Calculations on Cr3MnAl2 (space group P4mm) with DFT (r2SCAN) yield a ΔH_f of -0.1 eV/atom. With hybrid DFT (HSE06), we obtain for Ca2 O8 Sn3 (space group C2/m, #12) a computed band-gap energy of 4.4 eV. Calculations on Cd1 Hg2 Mg1 S4 (space group I-42m, #121) with derived from a search for surface states (r²SCAN+rVV10) yield a surface band gap as a percentage of the bulk gap at the semi-local level of 100 %. With HSE06+D3, we obtain for Al1 Cu2 Ga1 Se4 (space group I-4, #82) a ΔH_f of -0.7 eV/atom. Calculations on CsAgPSe3 (space group P21/c) with r²SCAN+rVV10 yield a bulk modulus B_0 of 19 GPa. Calculations on wurtz-stannite Ag2HgGeS4 with DFT (r2SCAN) yield a hydrogenic donor binding energy of 10.3 meV, an effective Bohr radius of a hydrogenic donor of 51.9 Å and an ε_static (point-charge screening) of 13.6. With DFT (r2SCAN), we obtain for Gd2Co7B3 (space group P6/mmm) a ΔH_f of -0.3 eV/atom. Calculations on BaAu (space group Pnma) with r²SCAN+rVV10 yield a bulk modulus B_0 of 37 GPa. Calculations on perovskite YCrO3 with r²SCAN+U+rVV10 yield a computed minimum direct energy gap of 3.05 eV and a computed band gap with SOC of 2.98 eV. Calculations on RbLaSiS4 (space group Pnma) with r²SCAN, averaged at 300 K, over all directions yield an average effective mass of holes of 0.99 m0. Calculations on Cs1 Na1 O3 Ti1 (space group Cmcm, #63) with DFT (r2SCAN) yield a net magnetic moment μ of 0.0 μB per atom. Calculations on F4 Mg1 Sr1 (space group Cmc2_1, #36) with r²SCAN+rVV10 yield a net magnetic moment μ of 0.0 μB per atom. Calculations on the (001) facet of N2 Sc1 Zr2 (space group Immm, #71) with DFT (r2SCAN) yield a WF of 2.7 eV. With DFT (r2SCAN), we obtain for the (0001) facet of Ti3SnC2 MAX phase (space group P6_3/mmc, #194) a surface energy per unit area of 1.8 J/m^2. Calculations on Ni1 Rh2 (space group Immm, #71) with OFR2 yield a ΔH_f of 0.0 eV/atom. Calculations on the (11-22) facet of Pb3 Te1 Zr5 (space group P6_3/mcm, #193) with DFT (r2SCAN) yield a WF of 4.1 eV.